MnUI6 in #162 / r2SCAN+U+rVV10 / mean electron effective mass: 7.60 electron masses
CsFe2F6 in #62 / r2SCAN+U / Curie Weiss temperature: -199 K
magnesium gallium selenide (MgGa2Se4) in #166 / r2SCAN+rVV10 / bulk over shear modulus: 1.81 / longitudinal sound speed: 3.70 km/s / transverse sound speed: 2.09 km/s / mean sound speed: 2.32 km/s / Debye temperature: 239 K / minimum lattice thermal conductivity: 0.53 W/(m K)
B-phase vanadium dioxide / r2SCAN+U / elastic constant (C44): 61.9 GPa / elastic constant (C55): 49.2 GPa / elastic constant (C66): 55.6 GPa / elastic constant (C15): -6.1 GPa / elastic constant (C25): -3.2 GPa / elastic constant (C35): -10.0 GPa
Ba5ScTi4O15 in Cm / r²SCAN / states at the Fermi level: 0.28 per eV per atom
K2BiWO4(PO4) in Ibca / r²SCAN / electrons per atom (filled shells, W 5d): 3.2 / band centre from the valence band top (filled shells, W 5d): -3.64 eV / electrons per atom (filled shells, P 3p): 1.0 / band centre from the valence band top (filled shells, P 3p): -4.77 eV / electrons per atom (filled shells, O 2p): 5.0 / band centre from the valence band top (filled shells, O 2p): -2.31 eV
ordered Cs0.5K0.5SH in #6 / r2SCAN+rVV10 / formation energy: -0.90 eV per atom
BiMnTeO6 in #14 / HSE06 / sizes of the largest moments within atomic spheres (Mn): 3.31 μB